DFT results

When a C atom (bonded to 2 N and C; one of 2 alike) of gaseous (N,N'-diisopropylacetamidinato)copper dimer ([Cu(iPr-amd)]2) (isolated molecule) is calculated with r2SCAN+rVV10, the d(C–N) is 1.33 Å and the C–C bond length is 1.51 Å.

When substitutional C on the N site (C_N) in β-Si3N4 (C3-symmetric defect with net charge +1) is calculated with PBEsol at r2SCAN's lattice, the d(C–N) at the defect is 1.651 Å.

When a C atom (in C4H11N2, which has no bond to the surface; bonded to 2 N and C) of reacted N,N'-dimethylacetamidine (turned into C4H11N2 (with H from the slab, with no bond to the surface)) on (101) face of alpha-cristobalite SiO2 carrying 4.9 hydroxyls per square nanometre as single silanols (adsorption density 0.61 nm⁻²) is calculated with r2SCAN+rVV10 (remark: other products may be lower), the d(C–N) is 1.32 Å, the C–C bond length is 1.49 Å and the perpendicular height above the outermost heavy atom of the adsorbate-free substrate is 1.5 Å.

We ran r2SCAN+rVV10 on a C atom (bonded to N and 3 C; one of 2 alike) of gaseous 1,4-di-tert-butyl-1,4-diazabutadiene (tBu-dad) (molecule in vacuo) and found that its d(C–N) is 1.46 Å and its C–C bond length is 1.53 Å.

When a C atom (in C6H6N; bonded to N and 2 C, and to Mo of the surface) of the adsorbed product of the step aniline → NHPh* + H* (aniline dissociates at a bond to H) on clean (110) surface of molybdenum (adsorption density 0.89 nm⁻²) is calculated with r2SCAN+rVV10 (remark: the product may have lower forms), the d(C–N) is 1.41 Å, the C–C bond length is 1.45 Å, the r(C_ads–Mo_surf) is 2.18 Å and the perpendicular height above the outermost heavy atom of the adsorbate-free substrate is 2.1 Å.

We ran RPBE at r2SCAN's lattice on interstitial C (C_i) in AlN (q = -2, point group Cs) and found that its d(C–N) at the defect is 1.538 Å.

We ran r2SCAN+rVV10 on a C atom (in C5H4N; bonded to N and C, and to O of the surface) of reacted pyridine (split into C5H4N (on Ir and O) and H (on Ir)) on Ir(111) with a quarter monolayer of O adsorbed at fcc hollows in a (2×2) pattern (adsorption density 0.98 nm⁻²) (remark: other products may be lower) and found that its d(C–N) is 1.37 Å, its C–C bond length is 1.41 Å, its r(C_ads–O_surf) is 1.29 Å and its perpendicular height above the outermost heavy atom of the adsorbate-free substrate is 1.5 Å.

When a C–N defect pair (C_Al–N_O) in alpha-Al2O3 (C1-symmetric defect with net charge 0) is calculated with PBEsol at r2SCAN's lattice, the d(C–N) at the defect is 1.297 Å.

When a C atom (in C6H6N; bonded to N and 2 C) of the adsorbed product of the step OH* + aniline → NHPh* + H2O on OH-terminated m-ZrO2(-111) (4.5 bridging OH nm⁻²) (adsorption density 0.75 nm⁻²) is calculated with r2SCAN+rVV10 (remark: the product may have lower forms), the d(C–N) is 1.38 Å, the C–C bond length is 1.41 Å and the perpendicular height above the outermost heavy atom of the adsorbate-free substrate is 1.2 Å.